Simulation summary

Σ3 (112)[1-10] symmetric tilt grain boundary in CsCl-type IrAl, T = 0 K, tension ⊥ GB, fixed transverse cell, 40-site bicrystal, min. width 4.2 Å, GB–GB distance 12 Å, E_cut = 450 eV
functional: r2SCAN
mean lateral stress (at the highest normal stress, tension positive): 16.9 GPa
shear stress on the boundary plane (at the highest normal stress): 0.1 GPa